Computed values

gaseous NbF4(NCO), name: tetrafluoro(isocyanato)niobium / binary-encounter-Bethe (BEB) theory on G0W0 levels//ωB97X-D3(BJ) (remark: not checked against measurements) / Maxwell-averaged electron ionisation rate coefficient ⟨σv⟩ at Te = 2 eV 5.4e-17 m³/s / Maxwell-averaged electron ionisation rate coefficient ⟨σv⟩ at Te = 3 eV 7.7e-16 m³/s / Maxwell-averaged electron ionisation rate coefficient ⟨σv⟩ at Te = 5 eV 7.8e-15 m³/s / Maxwell-averaged electron ionisation rate coefficient ⟨σv⟩ at Te = 10 eV 5.8e-14 m³/s
gaseous Nb(NtBu)(NEt2)2, name: (tert-butylimido)bis(diethylamido)niobium / binary-encounter-Bethe (BEB) theory on G0W0 levels//ωB97X-D3(BJ) (remark: not checked against measurements) / Maxwell-averaged electron ionisation rate coefficient ⟨σv⟩ at Te = 2 eV 2.5e-15 m³/s / Maxwell-averaged electron ionisation rate coefficient ⟨σv⟩ at Te = 3 eV 1.4e-14 m³/s / Maxwell-averaged electron ionisation rate coefficient ⟨σv⟩ at Te = 5 eV 7.9e-14 m³/s / Maxwell-averaged electron ionisation rate coefficient ⟨σv⟩ at Te = 10 eV 3.7e-13 m³/s
gaseous Ge(NMe2)3, name: tris(dimethylamido)germanium / binary-encounter-Bethe (BEB) theory on G0W0 levels//ωB97X-D3(BJ) (remark: not checked against measurements) / Maxwell-averaged electron ionisation rate coefficient ⟨σv⟩ at Te = 2 eV 1.5e-15 m³/s / Maxwell-averaged electron ionisation rate coefficient ⟨σv⟩ at Te = 3 eV 9e-15 m³/s / Maxwell-averaged electron ionisation rate coefficient ⟨σv⟩ at Te = 5 eV 4.8e-14 m³/s / Maxwell-averaged electron ionisation rate coefficient ⟨σv⟩ at Te = 10 eV 2.3e-13 m³/s
gaseous Mo(cod)(CO), name: carbonyl(1,5-cyclooctadiene)molybdenum / binary-encounter-Bethe (BEB) theory on G0W0 levels//ωB97X-D3(BJ) (remark: not checked against measurements) / Maxwell-averaged electron ionisation rate coefficient ⟨σv⟩ at Te = 2 eV 2.8e-15 m³/s / Maxwell-averaged electron ionisation rate coefficient ⟨σv⟩ at Te = 3 eV 1.4e-14 m³/s / Maxwell-averaged electron ionisation rate coefficient ⟨σv⟩ at Te = 5 eV 6.4e-14 m³/s / Maxwell-averaged electron ionisation rate coefficient ⟨σv⟩ at Te = 10 eV 2.7e-13 m³/s